Calculated properties

Task: estimate the r²SCAN+SOC result for a half-Heusler MgPdSb(110) slab (11.1 Å slab).
Answer: calculated band gap 0.0 eV

Q: What does DFT (LDA) give for a MgSc4C2S(11-20) slab in #187 (8.4 Å slab)?
A: The calculated band gap is 0.0 eV.

Task: estimate the PBEsol+DMFT result for a Pt4NiGa(010) slab in #65 (11.1 Å slab).
Answer: calculated band gap 0.0 eV

Q: What does DFT-HSE06 give for a Sc2As(101) slab in #129 (13.9 Å slab)?
A: The calculated band gap is 0.0 eV.

Q: What does DFT-HSE06 give for SnPtS4 in C2/m?
A: The calculated band gap is 1.8 eV.

Task: estimate the DFT-PBEsol result for a Mn2GaGe(110) slab in #107 (3.8 Å slab) (remark: doubtful).
Answer: calculated band gap 0.0 eV

Task: estimate the DFT-r2SCAN result for a RbKMgH4(100) slab in #107 (10.1 Å slab).
Answer: calculated band gap 3.1 eV

Q: What does DFT (LDA) give for BaMg6AgAu3 in #38?
A: The calculated band gap is 0.0 eV.

Q: What does SOGGA give for a VNi3(100) slab in #59 (8.1 Å slab)?
A: The calculated band gap is 0.0 eV.

Q: What does DFT-HSE06 give for a Sc5Au4In(101) slab in #123 (6.6 Å slab)?
A: The calculated band gap is 0.0 eV.

Task: estimate the PBEsol+SOC result for a UIr2Si2(100) slab in #129 (8.1 Å slab) (remark: not the ground state).
Answer: calculated band gap 0.0 eV
In experiments on bulk UIr2Si2 (CaBe2Ge2 type, P4/nmm), the band gap is 0 eV (a metal, no gap).

Q: What does DFT-PBEsol give for the (100) surface of Sc5SiTe4 in I4/m (4.5 Å film)?
A: The calculated band gap is 0.0 eV.

Q: What does WC give for Sc3Ru2Ni in P4/mmm?
A: The calculated band gap is 0.0 eV.

Q: What does DFT-PBEsol give for a MgYAl4(100) slab in #71 (4.5 Å slab)?
A: The calculated band gap is 0.0 eV.

Task: estimate the DFT-r2SCAN result for a SrTcO3(001) slab in #12 (8.2 Å slab) (remark: doubtful: the gap is so narrow that the bands may be crossed or inverted).
Answer: calculated band gap 0.1 eV

Q: What does DFT-HSE06 give for a MgCd2SSe2(001) slab in #71 (11.7 Å slab)?
A: The calculated band gap is 1.1 eV.